Computed values

orthorhombic W$_{3}$Ni$_{2}$ (Immm), lattice fixed to that of Fe$_{3}$Ni$_{2}$ / GGA-PBE / DOS within ~0.2 eV of E$_{F}$: 0.727 states/eV per atom
orthorhombic BaSrZr$_{2}$O$_{6}$ (Amm2) / r2SCAN meta-GGA / V/N: 14.6 Å³/atom
cubic YO (F$\bar{4}$3m) / GGA-PBEsol / calculated VBM–CBM gap: 0.00 eV
rhombohedral CsKF$_{2}$ (R$\bar{3}$m), lattice fixed to that of CsAgF$_{2}$ / GGA-PBE (remark: doubtful) / electron band mass: 0.44 mₑ
Cd5S4Se (R3m), -0.8% biaxial strain in the (10-10) plane / PBE+D3 / electron band mass: 0.11 mₑ
tetragonal CdHgS$_{2}$ (P$\bar{4}$m2) / PET-OMat-S (machine-learned potential) (remark: without LO-TO splitting) / highest-frequency Γ mode without LO–TO splitting: 263 cm-1
tetragonal La$_{3}$MnAl$_{2}$O$_{9}$ (P4/mmm) / PET-OMat-S (machine-learned potential) (remark: without LO-TO splitting) / highest-frequency Γ mode without LO–TO splitting: 692 cm-1
CsSnClI2 (Pmmm), -1.5% uniaxial strain along [010] / revPBE / V/N: 46.5 Å³/atom
trigonal CdHg$_{3}$S$_{3}$Te (P3m1) / Stillinger-Weber (force field) / V/N: 26.9 Å³/atom
hexagonal Ag$_{4}$In (P$\bar{6}$m2), biaxial ε$_{∥}$ = +3.6%, (0001) plane / GGA-PBEsol / unit-cell parameter a: 3.095 Å / c-axis lattice parameter: 22.49 Å / crystallographic density D$_{x}$: 9.726 g/cm³ / average nearest-neighbor distance ⟨d$_{NN}$⟩: 2.861 Å / shortest Ag–neighbor distance in the first coordination shell: 2.829 Å / longest Ag–neighbour distance in the first coordination sphere: 3.095 Å
CsScBr2Cl (P4/mmm), +2.25% biaxial strain in the (110) plane / rev-vdW-DF2 / V/N: 30.7 Å³/atom
trigonal Co$_{2}$AuCu$_{3}$Sn$_{6}$ (P312) / LAK / DOS within ~0.4 eV of E$_{F}$: 0.439 states/eV per atom